aqueous-phase [Sn(HO2)2(OH)2(H2O)2], octahedral, singlet, ligand bound by 2 O, protonated at O ×2; ligand, in any protonation state: peroxide by ωB97M-V/SMD//B3LYP-D4 with no outer waters -> IAO net charge q(Sn) 1.94 e, IAO fragment charge averaged over the HO2 ligands -0.57 e, average IAO charge per hydroxide ligand -0.55 e, average H2O ligand charge (IAO) 0.15 e, most positive H atomic charge (IAO) 0.444 e
a 2-atom Au cluster on bare AlN(10-10), lowest form found, unreacted with the surface by PBEsol (remark: the same calculation in r2SCAN+rVV10 missed its lab check) -> island binding energy per atom with respect to well-separated adatoms (> 0 if bound) 0.74 eV, energy cost of splitting off one atom as an isolated adatom 1.49 eV, formation energy per atom with respect to bulk metal 0.69 eV, average binding energy per atom of the supported cluster, free-atom reference (positive = bound) 3.04 eV
ferroelectric orthorhombic HfO2, Mo at an interstitial site (Mo_i) by DD-RSH-CAM (remark: a lower state may be missing; less sure for a partly filled d or f shell; this method missed its lab check) -> ε(5+/4+) − E_v 1.95 eV, E_c − ε(5+/4+) 5.16 eV, ε(4+/3+) − E_v 2.47 eV, E_c − ε(4+/3+) 4.64 eV, ε(3+/2+) − E_v 3.73 eV, E_c − ε(3+/2+) 3.37 eV
gas-phase reaction La(nPr)3 → LaH(nPr)2 + propene by ωB97M-V//PBE0-D3(BJ) (remark: not checked against measurements) -> enthalpy of reaction at 298 K 110.5 kJ mol⁻¹, Gibbs free energy of reaction at 298 K and 1 bar 54 kJ mol⁻¹, Gibbs free energy of reaction at 500 K and 1 bar 14 kJ mol⁻¹, Gibbs free energy of reaction at 700 K and 1 bar -27 kJ mol⁻¹
5-layer stack of BN in Ab Bc Ca Ab Ca stacking, site letters run upward through the stack, cations lowercase and anions uppercase by HSE06 on r2SCAN+rVV10 geometries (remark: not checked against measurements) -> computed band gap 5.4 eV
Si0.5Ge0.5(100)-(2×1), with one H on each dimer atom, C atom (in C2H5; bonded to 2 H and C, and to Si of the surface) of reacted C2H4 (turned into C2H5 (with H from the slab, on Si)), coverage 0.82 per nm² by HSE06 ΔSCF on r2SCAN+rVV10 geometries (remark: not checked against measurements; one random arrangement of the alloy; other products may be lower) -> C 1s binding energy minus that of C bonded to 2 H and C in gaseous C2H4 -2.06 eV
OH on the Mo/Si-terminated (110) surface of tetragonal MoSi2 by optB88-vdW//rev-vdW-DF2 (remark: the same calculation in rev-vdW-DF2 missed its lab check) -> E_form using H2O gas and H2 gas as references -0.91 eV
Pb2ZrTiO6 in R3m, rhombohedral, Cr incorporated on the Zr sublattice (Cr_Zr) by DD-RSH-CAM -> shortest Cr–O bond length, q = -1 1.95 Å, distance of the Cr atom from the lattice site, charge -1 0.20 Å
gas-phase DEA reaction SiH3(NH2) + e⁻ → SiH2(NH2) + H⁻ by r2SCAN-D4//ωB97X-D3(BJ) (remark: not checked against measurements) -> reaction threshold energy from thermochemistry at 0 K 2.95 eV
Al/Sc-terminated (111) face of Al3Sc with one antimony atom substituted at a top-layer aluminum site by rev-vdW-DF2 -> z(Sb) − z(top atoms of clean surface) 0.26 Å, off-center displacement of Sb 0.27 Å, d_min(Sb–Sc) 2.91 Å, d_min(Sb–Al) 3.01 Å, partial charge on Sb from Bader analysis -1.01 e, maximum displacement of the host atoms 0.12 Å
bare TiN(100), Cl atom (bonded to Si, and to Ti of the surface; Cl-Si 2.12 Å, Cl-surface Ti 2.77 Å) of intact adsorbed Si(nPr)Cl3, coverage 0.86 per nm² by RPBE ΔSCF on r2SCAN+rVV10 geometries (remark: not checked against measurements; at best metastable, as a reacted form is lower; a bond of the surface opens) -> core-level Cl 2p3/2 binding-energy shift (relative to Cl bonded to Si in gaseous Si(nPr)Cl3, after adding the adsorbate-free surface's work function) -3.02 eV
Ti adatom on freestanding 1L b-Sb (buckled antimonene) by HSE06 (remark: such sites, shapes and spins missed their lab check) -> total spin magnetization for charge state -1 1 μ_B, nearest-neighbor Ti–Sb distance in charge state -1 2.61 Å, q_Bader(Ti), charge state -1 1.22 e
low-density amorphous structure of InGaZnO4 at 5.24 grams per cubic centimetre, O atom (bonded to 1 Ga and 2 Zn at 1.86 to 1.96 Å), quenched, defect-free, sample ID 3 by r2SCAN (remark: such values missed their lab check; a learned potential made the glass) -> ¹⁷O C_Q 4.42 MHz, quadrupolar asymmetry parameter η_Q 0.31
dissociation of gaseous C2F5Br into CF2Br and CF3, parent molecule: bromopentafluoroethane by B2GP-PLYP-D3(BJ)//ωB97X-D3(BJ) (remark: not checked against measurements) -> bond dissociation energy D_0 3.79 eV
acid dissociation [MoOF4(H2O)] ⇌ [MoOF4(OH)]⁻ + H⁺ in water by ωB97M-V/C-PCM//B3LYP-D4 with no outer waters and a literature proton hydration energy (remark: the same calculation in ωB97M-V/SMD missed its lab check) -> acid ionization constant (pK_a) at 25 °C -5.7
originally adsorbate-free Si(100) with buckled dimer rows in p(2×2) order, with 3.4 Cl nm⁻² added by adsorption, removal of one surface atom as SiCl2(g), cell area 1.18 nm² by r2SCAN+rVV10 (remark: not checked against measurements; an upper bound) -> energy cost of removal at the easiest site found, with any ligands abstracted from the surface 5.35 eV